formula  space group  system  theory  result
ordered Ba₀.₅Ca₀.₅TiO₃  Amm2  under biaxial strain of -0.5% in the (001) plane  r2SCAN  V/N 12.2 Å3/atom
HfSnO₄  I4₁/a  -  PW91  heat of formation -2.49 eV/atom